- AlRu [#221], [1-11] step on the (110) surface, single-layer height, without reconstruction: GGA-PBEsol (remark: not checked against measurements; not resolved from the numerical error) step-step repulsion coefficient A (in an energy per length of A/w² for terraces of width w) -35 meV Å
- Al [#225], [011] step on the (100) surface, single-layer height, without reconstruction: LDA on rescaled PBEsol geometries (remark: not checked against measurements; not converged with the slab's thickness or the k-mesh; not resolved from the numerical error) step-step repulsion coefficient A (in an energy per length of A/w² for terraces of width w) 13 meV Å
- Rh [#225], {100}-microfaceted close-packed step (A step) on the (111) surface, single-layer height, without reconstruction: RPBE on rescaled PBEsol geometries (remark: not checked against measurements; not resolved from the numerical error) step-step repulsion coefficient A (in an energy per length of A/w² for terraces of width w) 194 meV Å
- Cu [#225], [001] step on the (110) surface, single-layer height, without reconstruction: RPBE on rescaled PBEsol geometries (remark: not checked against measurements; not resolved from the numerical error) step-step repulsion coefficient A (in an energy per length of A/w² for terraces of width w) 30 meV Å
- Ir [#225], open step edge parallel to [11-2] between (111) terraces, single-layer height, without reconstruction: GGA-PBEsol (remark: not checked against measurements; not resolved from the numerical error) step-step repulsion coefficient A (in an energy per length of A/w² for terraces of width w) 536 meV Å
- AlNi [#221], [1-11] step on the (110) surface, single-layer height, without reconstruction: r2SCAN+rVV10 on rescaled PBEsol geometries (remark: not checked against measurements; not resolved from the numerical error) step-step repulsion coefficient A (in an energy per length of A/w² for terraces of width w) 286 meV Å
- Mo [Im-3m], step along [0-11] (that of faces tilted towards (100)) on the (211) surface, unreconstructed, one layer high: r2SCAN+rVV10 on rescaled PBEsol geometries (remark: not checked against measurements; fitted to a few narrow terraces) step-step repulsion coefficient A (in an energy per length of A/w² for terraces of width w) -358 meV Å